DFT results

r2SCAN gives an O atom (neighbours Ga at 1.89 Å (which has 4 O), Zn at 2.01 Å (5 O), Zn at 2.12 Å (5 O), In at 2.27 Å (6 O); 2.49 Å from the defect) at interstitial H (charge 0; as H on metal; nearest metals Zn at 1.7 Å, Zn at 2.3 Å, In at 2.7 Å, Ga at 2.7 Å and Zn at 3.0 Å) in amorphous In-Ga-Zn oxide (In:Ga:Zn = 1:1:2) (remark: a learned potential made the glass; this form is never the stable one in HSE06) a s-orbital spin population in the atom's PAW sphere of 0.004 electrons and a p-orbital spin population in the atom's PAW sphere of 0.070 electrons.

LAK + Boltzmann transport with a constant relaxation time predicts that CoGa3 (P42/mnm) (r2SCAN structure) (remark: the same calculation in r2SCAN missed its lab check on Hall coefficients for a constant mean free path; the mean Hall coefficient's sign depends on the scattering that is assumed) has an initial slope dρ_H/dB of the ordinary Hall resistivity for B ∥ a at 295 K (negative if electron-like) of 0.994 ×10⁻¹⁰ m³/C, a R$_{H}$ (ordinary, B → 0, B ∥ c, T = 295 K, negative if electron-like) of -11.3 ×10⁻¹⁰ m³/C and an orientationally averaged weak-field ordinary Hall coefficient at 295 K of -3.10 ×10⁻¹⁰ m³/C.

HSE06 gives iron at the hafnium position in monoclinic hafnia (spin state with total moment 6 μB for defect charge +2 and 5 μB for defect charge +1) (remark: the same atoms are lower as another defect; the spin is unsure; the host also self-traps holes; such barriers missed their lab check, and real ones can be far lower) a classical activation energy for hole capture at charge +1, from the CC diagram of 0.15 eV.

r2SCAN on r2SCAN+rVV10 geometries predicts that an N atom (bonded to 3 C, and to Ru of the surface) of intact adsorbed NMe3 on adsorbate-free Ru (0001) facet (coverage = 0.99/nm2) has a Bader effective charge of nitrogen in the ground state of -1.09 e, a net Bader charge of the core-ionized nitrogen atom, core-hole charge included of -1.12 e and an adsorbate Bader electron gain in the core-hole state (overstates charge transfer) of 0.41.